Relaxed structures from a DFT study of Pt on Al's site in ScAl7N8 (Cm)

They can include metastable forms and reference structures, such as a clean host or a free molecule. Learned potentials proposed many of the starting structures, and made any amorphous part.

A periodic cell (Al27N32PtSc4, charge +2, atomic moments summing to 0.8 μB), relaxed in r2SCAN with forces of up to 0.17 eV/Å left:
64
Lattice="-5.0116 6.3218 5.4805 5.0116 6.3218 -5.4805 -5.0257 6.3218 -5.484" pbc="T T T"
Al 0.068 10.946 -8.247
N -0.639 9.455 -7.425
Al -2.514 9.47 -7.34
Al -2.499 12.577 -7.273
Al -2.612 15.839 -7.324
N -0.523 12.459 -7.188
Al 0.032 6.319 -5.461
N 1.992 6.334 -5.462
N -3.011 9.495 -5.469
Sc -0.037 9.499 -5.487
N 2.038 9.501 -5.488
Al -4.927 9.585 -5.514
N -2.967 12.645 -5.471
Al -4.99 15.811 -5.451
N -3.028 15.807 -5.475
Al -2.461 7.886 -4.584
Al 2.466 7.939 -4.568
N -5.653 8.13 -4.56
N -0.584 7.807 -4.487
N -5.595 11.003 -4.514
Al -2.458 11.091 -4.53
N -0.589 11.155 -4.461
Al -2.466 14.211 -4.534
N -5.603 14.337 -4.489
N -5.603 17.311 -4.501
Al 0.021 4.75 -2.753
Al -4.938 11.138 -2.791
N -3.063 4.705 -2.737
N 1.93 4.742 -2.728
Pt -5.171 7.835 -2.682
N -3.094 7.879 -2.714
Al 0.036 7.871 -2.736
N 2.008 7.868 -2.713
N -3.063 11.053 -2.72
Al 0.02 11.086 -2.716
Al -4.976 14.233 -2.738
N -3.071 14.232 -2.727
N -0.635 6.32 -1.958
N -5.708 9.599 -2.021
N -0.615 12.651 -1.916
Al -2.433 3.147 -1.826
N -0.518 3.165 -1.826
Al -2.507 6.259 -1.813
Al -2.429 9.516 -1.799
N -0.514 9.466 -1.823
N -5.542 12.645 -1.821
Al -7.464 12.65 -1.835
Al -2.497 12.654 -1.838
Sc -0.002 0.02 0.003
N -3.009 6.324 0.03
Sc -0.02 6.361 -0.014
Sc -5.024 9.483 -0.019
N -2.96 9.489 0
N -7.976 12.644 -0.007
Al -4.926 6.302 0.128
Al -2.456 4.728 0.949
Al -7.472 11.078 0.933
Al -2.469 11.054 0.945
N -5.589 7.821 0.986
Al -2.456 7.928 0.954
N -5.588 11.144 0.965
N -3.089 4.768 2.751
Al -4.973 7.892 2.752
N -3.074 7.887 2.755

A periodic cell (Al27N32PtSc4, charge -2, atomic moments summing to 0.8 μB), relaxed in r2SCAN with forces of up to 0.12 eV/Å left:
64
Lattice="-5.0116 6.3218 5.4805 5.0116 6.3218 -5.4805 -5.0257 6.3218 -5.484" pbc="T T T"
Al 0.042 11.046 -8.169
N -0.633 9.481 -7.421
Al -2.504 9.476 -7.323
Al -2.435 12.642 -7.29
N -0.53 12.641 -7.289
N -3.121 6.322 -5.482
N 2.502 6.321 -5.454
Sc -0.014 9.316 -5.473
Al -4.952 9.449 -5.466
N 2.068 9.446 -5.463
N -3.016 9.475 -5.472
N -2.919 12.642 -5.46
Al -4.952 15.837 -5.466
N -3.016 15.811 -5.472
Sc -5.001 12.641 -5.371
N -5.607 10.901 -4.552
N -5.607 14.384 -4.555
Al -2.541 7.844 -4.513
Al 2.619 7.907 -4.513
Al -2.417 11.054 -4.547
N -0.541 11.104 -4.549
Al -2.416 14.231 -4.548
N -5.53 8.033 -4.435
N -5.531 17.253 -4.434
N -0.7 7.826 -4.312
Al -4.964 10.991 -2.801
Al 0.045 11.069 -2.774
Al -4.963 14.297 -2.805
N -3.081 4.734 -2.655
Al 0.042 4.772 -2.657
N 1.953 4.76 -2.705
Al -4.97 7.915 -2.689
N -3.081 7.907 -2.657
Al 0.04 7.866 -2.662
N 1.951 7.881 -2.705
N -3.053 11.028 -2.749
N -3.054 14.257 -2.749
N -5.639 12.646 -2.355
N -0.602 12.642 -2.061
N -5.644 9.479 -1.942
N -0.51 3.134 -1.804
Al -2.423 3.153 -1.803
Al -2.477 6.321 -1.792
N -0.589 6.32 -1.815
Al -7.513 9.486 -1.842
Al -2.42 9.487 -1.805
N -0.508 9.505 -1.806
Al -7.477 12.642 -1.824
Al -2.502 12.642 -1.836
Pt -5.262 12.627 -0.339
Al -4.964 6.321 0.029
N -2.941 9.517 0.015
Sc -5.023 9.648 0.006
Sc -0.21 12.643 -0.023
N -3.015 6.32 0.051
Al -2.457 4.7 0.947
N -5.552 7.859 0.931
Al -2.457 7.942 0.946
Al -7.553 11.119 0.968
Al -2.393 11.056 0.966
N -5.714 11.129 1.178
Al -4.967 7.894 2.706
N -3.077 7.913 2.749
N -3.077 4.727 2.75

A periodic cell (Al27N32PtSc4, charge -2, atomic moments summing to 0.8 μB), relaxed in r2SCAN with forces of up to 0.20 eV/Å left:
64
Lattice="-5.0116 6.3218 5.4805 5.0116 6.3218 -5.4805 -5.0257 6.3218 -5.484" pbc="T T T"
Al 0.035 11.038 -8.19
N -0.645 9.481 -7.423
Al -2.521 9.479 -7.327
Al -2.449 12.646 -7.336
N -0.545 12.647 -7.323
Pt 0.421 6.551 -5.498
Sc 0.041 9.338 -5.503
Al -5 9.492 -5.467
N -3.082 9.502 -5.496
N 2.137 9.506 -5.497
Sc -4.997 12.649 -5.468
N -2.924 12.644 -5.503
Al -4.972 15.795 -5.471
N -3.052 15.795 -5.506
Al 2.598 7.929 -4.571
Al -2.44 11.054 -4.576
N -0.56 11.109 -4.563
Al -2.432 14.234 -4.582
Al -2.608 7.882 -4.544
N -5.547 8.029 -4.471
N -5.601 10.978 -4.518
N -5.597 14.322 -4.516
N -5.523 17.238 -4.46
N -0.808 7.911 -4.379
N 1.931 7.893 -2.757
N -3.067 11.052 -2.76
Al 0.044 11.064 -2.798
N -3.047 14.255 -2.775
N -3.094 4.738 -2.694
Al 0.022 4.753 -2.737
N 1.947 4.753 -2.742
Al -4.999 7.937 -2.712
N -3.117 7.921 -2.68
Al 0.001 7.875 -2.738
Al -4.993 11.058 -2.749
Al -4.978 14.242 -2.734
N -0.569 12.645 -2.067
N -5.664 9.504 -1.951
N -5.648 12.655 -2.035
N -0.614 6.317 -1.906
Al -7.536 9.494 -1.865
Al -2.452 12.652 -1.908
N -0.509 3.137 -1.818
Al -2.412 3.17 -1.846
Al -2.501 6.327 -1.838
Al -2.432 9.491 -1.834
N -0.521 9.502 -1.827
Al -7.501 12.653 -1.819
Al -4.981 6.313 0.002
N -3.028 6.328 0.014
N -2.911 9.488 -0.007
Sc -5.004 9.586 -0.009
N -8.083 12.64 -0.016
N -2.472 12.59 -0.025
Sc -0.161 12.628 -0.043
Al -2.45 4.739 0.931
N -5.57 7.83 0.921
Al -2.451 7.921 0.932
Al -7.533 11.095 0.934
Al -2.374 11.004 0.952
N -5.726 11.021 1.103
N -3.078 4.749 2.727
Al -4.963 7.905 2.686
N -3.076 7.911 2.729

A periodic cell (Al27N32PtSc4, charge -3), relaxed in r2SCAN with forces of up to 0.25 eV/Å left:
64
Lattice="-5.0116 6.3218 5.4805 5.0116 6.3218 -5.4805 -5.0257 6.3218 -5.484" pbc="T T T"
Al 0.038 11.051 -8.177
N -0.637 9.49 -7.42
Al -2.506 9.475 -7.317
Al -2.441 12.65 -7.289
N -0.532 12.636 -7.287
N -3.106 6.346 -5.475
N 2.489 6.335 -5.453
Sc -0.009 9.349 -5.469
N -3.027 9.489 -5.473
N 2.078 9.456 -5.457
N -2.929 12.653 -5.46
N -3.025 15.82 -5.477
Al -4.955 15.857 -5.483
Al -4.955 9.459 -5.433
Sc -5.012 12.643 -5.345
N -5.605 14.411 -4.58
Al -2.511 7.865 -4.516
Al 2.613 7.912 -4.509
N -5.599 10.904 -4.508
Al -2.426 11.061 -4.546
N -0.548 11.127 -4.546
Al -2.417 14.244 -4.549
N -5.534 8.021 -4.442
N -5.546 17.265 -4.438
N -0.7 7.902 -4.346
N -3.048 11.026 -2.757
Al 0.039 11.082 -2.772
Al -4.962 14.338 -2.832
N -3.086 4.738 -2.659
N 1.96 4.761 -2.696
Al -4.964 7.896 -2.704
N -3.075 7.903 -2.658
Al 0.022 7.875 -2.698
N 1.937 7.879 -2.71
Al -4.987 11.03 -2.69
N -3.055 14.276 -2.748
Al 0.056 4.757 -2.62
N -5.651 12.739 -2.413
N -0.619 12.649 -2.057
N -5.669 9.417 -1.978
N -0.509 3.128 -1.765
Al -2.415 3.163 -1.799
Al -2.471 6.319 -1.797
N -0.584 6.328 -1.813
Al -7.518 9.483 -1.844
Al -2.418 9.494 -1.812
N -0.508 9.521 -1.811
Al -7.436 12.638 -1.811
Al -2.532 12.641 -1.832
Pt -5.215 12.241 -0.415
Al -4.963 6.328 0.031
N -2.928 9.504 0.009
Sc -5.017 9.629 -0.042
Sc -0.2 12.654 -0.029
N -3.008 6.32 0.051
N -5.561 7.845 0.939
Al -7.508 11.126 0.948
Al -2.441 4.704 0.963
Al -2.452 7.945 0.952
Al -2.422 11.064 0.954
N -5.704 11.015 1.252
Al -4.976 7.902 2.711
N -3.08 4.734 2.755
N -3.088 7.92 2.752

A periodic cell (Al27N32PtSc4, charge -3), relaxed in r2SCAN with forces of up to 0.25 eV/Å left:
64
Lattice="-5.0116 6.3218 5.4805 5.0116 6.3218 -5.4805 -5.0257 6.3218 -5.484" pbc="T T T"
Al 0.017 11.02 -8.16
N -0.673 9.46 -7.412
Al -2.543 9.456 -7.313
Al -2.462 12.633 -7.304
N -0.555 12.634 -7.297
Al -2.543 15.812 -7.313
Sc 0.011 9.316 -5.481
N -3.068 9.472 -5.482
N 2.102 9.459 -5.458
N -2.94 12.634 -5.478
N -3.07 15.795 -5.482
N 2.526 6.311 -5.352
Al -4.986 9.473 -5.441
Sc -5.016 12.633 -5.412
Al -4.987 15.793 -5.441
Al -2.436 11.035 -4.57
N -0.563 11.109 -4.556
Al -2.437 14.233 -4.568
Al -2.539 7.855 -4.52
Al 2.616 7.931 -4.482
N -5.612 10.939 -4.499
N -5.613 14.327 -4.499
N -5.535 8.036 -4.427
N -5.536 17.23 -4.427
N -0.744 7.936 -4.325
N -3.05 10.998 -2.785
Al -0.019 11.054 -2.769
N -3.05 14.268 -2.783
N -3.114 4.727 -2.656
N 1.923 4.74 -2.7
Al 0.002 4.751 -2.701
Al -4.993 7.925 -2.679
N -3.112 7.895 -2.656
Al 0.004 7.874 -2.701
N 1.925 7.884 -2.699
Al -4.99 11.056 -2.702
Al -4.99 14.211 -2.703
N -5.808 12.633 -2.185
N -0.646 12.633 -2.024
N -0.619 6.313 -1.858
N -5.685 9.484 -1.933
Al -2.433 3.15 -1.815
N -0.533 3.132 -1.78
Al -2.504 6.311 -1.806
Al -2.434 9.473 -1.815
N -0.533 9.491 -1.78
Al -7.594 12.634 -1.834
Al -2.584 12.633 -1.817
Pt -4.594 12.633 -0.43
Al -4.985 6.312 0.025
N -3.032 6.312 0.043
N -2.911 9.484 0.022
Sc -5.002 9.63 -0.002
N -8.1 12.634 -0.005
Sc -0.209 12.633 -0.001
N -5.576 7.837 0.924
Al -2.464 4.709 0.961
Al -2.465 7.913 0.962
Al -2.397 11.012 0.998
Al -7.552 11.089 0.96
N -5.756 11.008 1.155
N -3.144 4.712 2.739
Al -5.031 7.891 2.711
N -3.145 7.912 2.74

A periodic cell (Al27N32PtSc4, charge -1, atomic moments summing to 1.6 μB), relaxed in r2SCAN with forces of up to 0.13 eV/Å left:
64
Lattice="-5.0116 6.3218 5.4805 5.0116 6.3218 -5.4805 -5.0257 6.3218 -5.484" pbc="T T T"
Al 0.017 11.051 -8.18
N -0.646 9.48 -7.425
Al -2.519 9.474 -7.323
Al -2.447 12.642 -7.288
N -0.542 12.642 -7.29
N 2.251 6.32 -5.468
Al -4.98 9.447 -5.463
Sc -0.02 9.364 -5.475
N -3.037 9.467 -5.469
N 2.057 9.451 -5.472
N -2.947 12.642 -5.465
Al -4.98 15.836 -5.462
N -3.037 15.817 -5.469
Sc -5.025 12.642 -5.391
Al -2.445 11.058 -4.553
Al -2.445 14.226 -4.553
Al -2.515 7.871 -4.502
Al 2.579 7.91 -4.516
N -5.569 7.987 -4.464
N -5.622 10.906 -4.542
N -0.568 11.121 -4.537
N -5.622 14.378 -4.542
N -5.569 17.297 -4.464
N -0.679 7.863 -4.304
Al -4.981 10.996 -2.798
Al 0.021 11.065 -2.769
Al -4.981 14.288 -2.798
N -3.099 4.732 -2.676
N 1.945 4.758 -2.704
Al -4.994 7.911 -2.699
N -3.1 7.909 -2.676
N 1.945 7.883 -2.704
N -3.07 11.037 -2.748
N -3.07 14.247 -2.748
Al 0.039 4.764 -2.645
Al 0.038 7.875 -2.645
N -5.635 12.642 -2.243
N -0.613 12.642 -2.007
N -5.657 9.483 -1.944
Al -7.502 12.642 -1.889
Al -2.503 12.642 -1.859
N -0.526 3.132 -1.801
Al -2.439 3.152 -1.811
Al -2.498 6.32 -1.805
N -0.61 6.32 -1.832
Al -7.53 9.489 -1.842
Al -2.438 9.489 -1.811
N -0.525 9.508 -1.8
Pt -5.062 12.642 -0.225
Al -4.979 6.32 0.026
N -3.03 6.32 0.039
N -2.955 9.511 0.009
Sc -5.032 9.598 0.006
N -7.991 12.642 -0.029
Sc -0.066 12.642 -0.031
Al -2.473 4.702 0.934
N -5.58 7.842 0.944
Al -2.473 7.939 0.934
Al -7.527 11.091 0.979
Al -2.432 11.052 0.964
N -5.69 11.099 1.176
N -3.096 4.729 2.738
Al -4.991 7.896 2.711
N -3.096 7.911 2.738

A periodic cell (Al27N32PtSc4, charge -3), relaxed in r2SCAN with forces of up to 0.17 eV/Å left:
64
Lattice="-5.0116 6.3218 5.4805 5.0116 6.3218 -5.4805 -5.0257 6.3218 -5.484" pbc="T T T"
Al 0.002 11.028 -8.169
N -0.64 9.451 -7.403
Al -2.512 9.46 -7.31
Al -2.445 12.642 -7.3
N -0.547 12.642 -7.294
Sc 0.035 9.283 -5.473
Al -5.003 9.465 -5.466
N -3.079 9.478 -5.483
N 2.123 9.484 -5.485
N -2.923 12.642 -5.468
Al -5.002 15.819 -5.465
N -3.079 15.806 -5.484
Sc -5.001 12.642 -5.418
Pt 0.511 6.322 -5.119
Al -2.433 11.033 -4.573
N -0.554 11.094 -4.571
Al -2.433 14.251 -4.573
Al -2.598 7.859 -4.529
Al 2.557 7.898 -4.547
N -5.6 10.937 -4.53
N -5.6 14.347 -4.53
N -5.559 8.024 -4.442
N -5.558 17.26 -4.442
N -0.811 7.917 -4.321
N -3.062 11.032 -2.767
Al 0.047 11.049 -2.801
Al -4.998 11.063 -2.755
Al -4.998 14.222 -2.754
N -3.062 14.252 -2.766
N -3.128 4.734 -2.664
N 1.966 4.737 -2.687
Al 0.037 4.792 -2.724
Al 0.037 7.848 -2.725
Al -5.009 7.934 -2.689
N -3.128 7.907 -2.664
N 1.966 7.904 -2.687
N -5.658 12.642 -2.144
N -0.562 12.642 -2.102
N -5.651 9.511 -1.923
Al -2.445 12.642 -1.941
N -0.516 3.139 -1.818
Al -2.423 3.164 -1.83
Al -2.509 6.32 -1.815
N -0.622 6.32 -1.85
Al -7.523 9.502 -1.83
Al -2.423 9.476 -1.83
N -0.515 9.501 -1.818
Al -7.47 12.642 -1.842
N -2.422 12.642 -0.096
Sc -0.2 12.642 -0.051
Al -4.981 6.32 0.022
N -3.029 6.32 0.038
N -2.889 9.478 -0.004
Sc -4.977 9.679 0.008
N -8.095 12.642 -0.035
Al -2.447 4.718 0.941
N -5.565 7.868 0.909
Al -2.447 7.923 0.941
Al -2.454 11.064 0.934
Al -7.609 11.103 0.952
N -5.822 11.046 1.159
N -3.083 4.726 2.731
Al -4.964 7.913 2.68
N -3.083 7.915 2.732

A periodic cell (Al55N64PtSc8, charge +1), relaxed in r2SCAN:
128
Lattice="-10.0372 -6.3218 -0.0035 10.0372 -6.3218 0.0035 0.0141 -6.3218 10.9645" pbc="T T T"
N -2.952 -9.483 0.009
Al 0.012 -9.476 0.029
N 1.98 -9.49 0.029
Sc -5.016 -9.421 0.015
N 2.087 -6.322 0.009
Al 5.054 -6.322 0.03
N 6.996 -6.322 0.02
Sc -5.016 -3.222 0.017
N -2.952 -3.16 0.01
Al 0.013 -3.166 0.029
N 1.981 -3.154 0.029
Al -2.455 -11.064 0.938
Al 2.569 -7.889 0.949
Al 7.583 -7.901 0.941
Al 2.569 -4.755 0.949
N -0.55 -11.007 0.969
Al 2.535 -11.025 1.021
N -0.613 -7.98 0.982
Al -7.503 -7.94 1.016
Al -2.504 -7.909 0.954
N 4.454 -7.837 0.974
N 4.454 -4.806 0.973
Al -2.503 -4.734 0.955
N -0.612 -4.663 0.981
N -0.549 -1.635 0.968
N -5.644 -7.819 1.19
N -5.644 -4.822 1.192
Al -4.975 -11.075 2.74
Al 0.029 -7.919 2.744
Al 5.062 -7.891 2.744
Al 0.029 -4.725 2.744
N -3.067 -11.074 2.75
Al 0.012 -11.056 2.761
N 1.913 -11.062 2.789
Al -10.024 -7.909 2.758
N -8.124 -7.903 2.785
N -3.062 -7.876 2.78
N 1.942 -7.923 2.752
N 6.971 -7.891 2.754
N -3.061 -4.767 2.78
N 1.943 -4.722 2.752
Al -4.946 -7.859 2.877
Al -4.946 -4.784 2.878
N -0.624 -9.483 3.534
N 4.399 -6.322 3.525
N -0.623 -3.161 3.533
Al -2.499 -9.484 3.641
Al 7.539 -9.481 3.645
Al 2.513 -6.322 3.633
Al -2.445 -12.644 3.66
N -0.533 -12.643 3.677
Al 2.51 -12.644 3.688
Al -7.461 -9.481 3.666
N -5.539 -9.485 3.67
Al 2.577 -9.484 3.67
N 4.499 -9.48 3.674
N -5.639 -6.321 3.656
Al -2.41 -6.322 3.683
N -0.501 -6.322 3.668
N -2.961 -12.644 5.481
Al 0.037 -12.644 5.522
N 1.982 -12.644 5.528
N -7.982 -9.469 5.477
Al -4.971 -9.466 5.504
N -3.018 -9.476 5.496
Sc -0.013 -9.485 5.477
N 2.055 -9.496 5.48
Al 5.066 -9.498 5.507
N 7.019 -9.489 5.499
Sc 10.025 -9.48 5.48
N -2.935 -6.322 5.497
Al 0.049 -6.322 5.516
N 2.004 -6.322 5.495
Sc 5.001 -6.322 5.475
Sc 5.034 -12.643 5.572
Al -2.456 -14.21 6.415
Al 2.55 -14.24 6.445
Al -2.456 -11.077 6.415
Al 7.585 -11.078 6.44
Al -7.484 -11.031 6.401
Al 2.55 -11.048 6.444
N -5.606 -10.941 6.423
N 4.432 -8.024 6.425
Al -2.452 -7.887 6.436
Al 2.553 -7.935 6.404
N -0.578 -14.131 6.477
N -0.578 -11.156 6.476
N 4.436 -10.955 6.503
N -5.602 -8.01 6.5
N -0.573 -7.807 6.475
N -0.573 -4.836 6.475
Al -4.949 -10.981 8.147
Al 5.088 -7.986 8.15
N -3.065 -14.255 8.223
Al 0.028 -14.202 8.238
Al -10.011 -11.07 8.226
N -8.108 -11.057 8.215
Al 0.028 -11.085 8.238
N -3.065 -11.033 8.223
N -3.062 -7.914 8.25
Al 0.026 -7.896 8.229
N 1.93 -7.91 8.218
N 1.938 -14.209 8.257
N 1.938 -11.079 8.257
N 6.975 -11.052 8.253
Al 5.062 -11.045 8.258
Al -4.975 -7.921 8.255
N -5.565 -12.646 8.799
Al -7.46 -12.644 8.979
N -0.645 -12.644 9.045
N -5.636 -9.492 9.043
N 4.401 -9.475 9.045
Al -2.428 -15.807 9.146
Al 2.514 -15.802 9.128
Al -2.532 -12.644 9.095
Al 2.596 -12.644 9.144
Al 7.548 -12.644 9.145
Al -2.428 -9.481 9.146
Al 2.514 -9.486 9.128
N -0.59 -6.322 9.063
N -0.515 -15.803 9.152
N 4.508 -12.644 9.152
N -0.515 -9.485 9.152
Pt -5.315 -12.643 10.803
Sc -9.893 -12.642 10.942
N -7.674 -12.644 10.908
N -3.121 -12.643 10.937
Sc 0.037 -12.643 10.961

A periodic cell (Al55N64PtSc8, charge +3), relaxed in r2SCAN:
128
Lattice="-10.0372 -6.3218 -0.0035 10.0372 -6.3218 0.0035 0.0141 -6.3218 10.9645" pbc="T T T"
N -2.938 -9.493 0.006
Al 0.011 -9.465 0.02
N 1.983 -9.469 0.019
Sc 5.053 -9.459 0.002
N -3.187 -6.322 0.011
N 2.104 -6.322 0.002
Al 5.075 -6.322 0.024
N 7.021 -6.322 0.02
N -2.938 -3.15 0.006
Al 0.01 -3.178 0.019
N 1.983 -3.176 0.02
Sc 5.053 -3.186 0.002
Al -2.433 -11.069 0.945
Al 7.604 -7.897 0.949
N -0.529 -10.994 0.972
Al 2.452 -10.996 1.001
Al -7.587 -7.97 0.998
N -0.607 -7.973 0.979
Al -2.478 -7.933 0.962
Al 2.573 -7.875 0.953
N 4.461 -7.819 0.984
Al 2.573 -4.77 0.953
N 4.461 -4.825 0.984
Al -2.479 -4.711 0.962
N -0.607 -4.671 0.978
N -0.528 -1.649 0.971
N -5.666 -7.828 1.097
N -5.665 -4.817 1.097
Al -4.955 -11.091 2.744
Al 0.037 -7.915 2.746
N 1.949 -7.918 2.749
Al 5.082 -7.876 2.748
Al 0.037 -4.729 2.746
N 1.949 -4.727 2.749
N -3.052 -11.078 2.75
N 1.93 -11.051 2.782
Al 0.017 -11.049 2.767
Al -10.02 -7.916 2.764
N -8.107 -7.915 2.779
N -3.057 -7.887 2.768
N 6.986 -7.888 2.754
N -3.056 -4.757 2.768
Al 5.125 -11.071 2.873
Al -4.912 -7.895 2.87
N -0.613 -9.479 3.537
N -5.64 -6.322 3.536
N 4.406 -6.322 3.533
N -0.613 -3.165 3.537
Al -2.484 -9.495 3.648
Al 2.516 -6.322 3.638
Al -2.428 -12.644 3.665
N -0.511 -12.643 3.674
Al 2.499 -12.644 3.664
Al -7.461 -9.496 3.668
N -5.533 -9.49 3.657
Al 2.577 -9.47 3.671
N 4.504 -9.476 3.659
Al 7.553 -9.471 3.652
Al -2.403 -6.322 3.679
N -0.502 -6.322 3.665
N -2.949 -12.643 5.483
Al 0.055 -12.643 5.521
N 2.013 -12.644 5.508
Sc 5.008 -12.644 5.515
N -7.963 -9.477 5.479
Al -4.96 -9.477 5.513
N -3.018 -9.484 5.495
Sc 0 -9.483 5.482
N 2.075 -9.489 5.482
Al 5.077 -9.488 5.516
N 7.02 -9.481 5.499
Sc 10.037 -9.482 5.485
N -2.961 -6.322 5.481
Al 0.052 -6.322 5.512
N 2.007 -6.322 5.497
Sc 5.019 -6.322 5.473
Al -2.441 -14.207 6.415
Al 2.56 -14.241 6.439
Al -2.44 -11.08 6.415
Al 7.582 -11.08 6.43
Al -7.487 -11.04 6.406
Al 2.56 -11.046 6.439
Al -2.455 -7.885 6.427
Al 2.551 -7.926 6.409
N -0.565 -14.127 6.478
N -0.564 -11.159 6.477
N -5.602 -10.964 6.458
N 4.451 -10.96 6.487
N -5.586 -8.004 6.484
N 4.436 -8.001 6.461
N -0.574 -7.805 6.469
N -0.574 -4.838 6.469
N -3.063 -14.25 8.232
Al 0.037 -14.199 8.237
N 1.949 -14.203 8.249
Al -10.012 -11.067 8.218
N -8.097 -11.057 8.225
Al 0.037 -11.088 8.236
N 1.949 -11.085 8.249
Al 5.079 -11.059 8.24
N 6.984 -11.051 8.248
Al -4.93 -10.955 8.168
N -3.062 -11.037 8.233
Al 5.106 -8.009 8.171
Al -4.958 -7.906 8.236
N -3.053 -7.914 8.245
Al 0.026 -7.898 8.221
N 1.941 -7.908 8.229
Al -7.506 -12.644 9.006
N -5.564 -12.643 8.969
Al -2.411 -15.812 9.136
N -0.505 -15.8 9.147
Al 2.513 -15.789 9.122
Al -2.528 -12.644 9.092
N -0.652 -12.644 9.057
Al 2.61 -12.644 9.139
Al 7.557 -12.644 9.135
N -5.627 -9.48 9.053
Al -2.411 -9.475 9.136
N -0.504 -9.487 9.147
Al 2.513 -9.499 9.122
N 4.41 -9.485 9.056
N -0.581 -6.322 9.052
N 4.524 -12.643 9.151
Sc -9.935 -12.643 10.939
N -7.697 -12.645 10.939
Pt -5.341 -12.644 10.937
Sc 0.063 -12.644 10.96

A periodic cell (Al55N64PtSc8, charge -1, atomic moments summing to 1.6 μB), relaxed in r2SCAN:
128
Lattice="-10.0372 -6.3218 -0.0035 10.0372 -6.3218 0.0035 0.0141 -6.3218 10.9645" pbc="T T T"
N -2.94 -9.479 -0.001
Al 0.036 -9.497 0.021
N 1.965 -9.492 0.004
Sc -5.031 -9.388 0.009
N 2.025 -6.322 0.002
Al 5.036 -6.322 0.026
N 6.998 -6.322 0.017
Sc -5.031 -3.256 0.009
N -2.94 -3.165 0
N 1.965 -3.152 0.005
Al 0.036 -3.146 0.021
Pt -4.637 -6.323 0.074
Al -2.486 -11.044 0.941
Al 2.535 -7.894 0.93
Al 7.551 -7.921 0.945
Al 2.535 -4.75 0.93
Al 2.467 -11.097 0.956
N -0.602 -10.971 0.994
N -0.517 -8.037 1.016
Al -7.57 -7.869 0.953
Al -2.393 -7.947 0.952
N 4.432 -7.832 0.964
N 4.432 -4.812 0.964
Al -2.393 -4.697 0.952
N -0.517 -4.606 1.015
N -0.602 -1.672 0.994
N -5.753 -7.86 1.099
N -5.753 -4.784 1.1
N -3.08 -7.885 2.745
Al 5.033 -7.894 2.731
N -3.08 -4.759 2.745
Al 5.033 -4.75 2.731
N -3.093 -11.075 2.753
N 1.89 -11.052 2.787
Al -0.002 -11.045 2.758
N -8.147 -7.913 2.783
Al -5.001 -7.871 2.77
Al 0.058 -7.927 2.761
N 1.96 -7.921 2.765
N 6.944 -7.891 2.756
Al -5.001 -4.772 2.77
Al 0.058 -4.717 2.761
N 1.959 -4.723 2.765
Al -0.003 -1.598 2.758
N 4.397 -6.322 3.534
Al 2.496 -12.644 3.65
Al -2.521 -9.48 3.637
N -0.641 -9.477 3.554
Al 7.517 -9.486 3.64
N -5.652 -6.322 3.591
Al -2.434 -6.322 3.649
Al 2.517 -6.322 3.643
N -0.641 -3.167 3.554
Al -2.459 -12.644 3.653
N -0.549 -12.643 3.666
Al -7.452 -9.472 3.654
N -5.537 -9.483 3.675
Al 2.585 -9.494 3.658
N 4.5 -9.482 3.678
N -0.513 -6.322 3.662
N -2.959 -12.644 5.477
Al 0.03 -12.644 5.505
N 1.981 -12.644 5.508
Sc 5.023 -12.643 5.509
N -7.962 -9.484 5.479
Al -4.984 -9.479 5.512
N -3.033 -9.478 5.491
Sc 0.005 -9.478 5.475
N 2.075 -9.481 5.482
Al 5.053 -9.487 5.515
N 7.004 -9.488 5.495
N -2.943 -6.322 5.476
Al 0.038 -6.322 5.511
N 1.994 -6.322 5.501
Sc 5.005 -6.322 5.481
Sc 0.005 -3.166 5.475
Al -2.463 -14.215 6.412
Al 2.561 -14.241 6.427
Al -2.463 -11.073 6.412
Al 7.571 -11.077 6.429
Al -7.477 -11.047 6.431
Al 2.561 -11.047 6.427
Al -2.466 -7.889 6.426
Al 2.561 -7.918 6.435
N -0.58 -14.14 6.45
N -0.58 -11.148 6.45
N -5.595 -10.96 6.46
N 4.44 -10.967 6.482
N -5.596 -7.998 6.479
N 4.442 -8.005 6.463
N -0.585 -7.809 6.464
N -0.585 -4.835 6.464
Al -4.976 -14.238 8.227
N -3.059 -14.237 8.221
Al 0.065 -14.222 8.203
N 1.963 -14.224 8.233
N -8.114 -11.076 8.228
N -3.059 -11.05 8.221
Al 0.065 -11.066 8.204
N 1.963 -11.064 8.233
Al -4.976 -11.05 8.227
Al 5.043 -11.037 8.249
N 6.954 -11.045 8.239
Al -4.994 -7.928 8.245
N -3.083 -7.921 8.235
Al 0.025 -7.883 8.226
N 1.922 -7.89 8.231
Al 0.025 -4.761 8.226
N -0.541 -12.644 8.942
N -5.609 -12.644 8.985
N -5.641 -9.494 9.03
N 4.396 -9.472 9.034
N -0.647 -6.322 9.008
Al -2.433 -15.799 9.138
N -0.518 -15.803 9.135
Al 2.515 -15.82 9.124
Al -7.477 -12.644 9.147
Al -2.421 -12.644 9.06
Al 2.563 -12.644 9.149
N 4.489 -12.644 9.146
Al 7.512 -12.644 9.119
Al -2.433 -9.488 9.139
N -0.518 -9.484 9.135
Al 2.515 -9.468 9.124
N -2.511 -12.643 10.936
Sc -0.1 -12.644 10.944
N -8.047 -12.644 10.951
Sc 9.979 -12.643 10.956
